First-principles data

Calculations on neutral interstitial Ge (Ge_i) in BaMg4Ge3 in P4/mmm (32-atom cell, chemical potentials of the pure elements) with HSE06 (remark: doubtful: it includes the strain energy of another functional's geometry) yield a formation energy of 1.48 eV.
Calculations on Zn8N4HF3 in C222 with PET-MAD-S 1.6 (machine-learned potential) yield a highest zone-centre vibration of the computed cell of 846.4 cm⁻¹.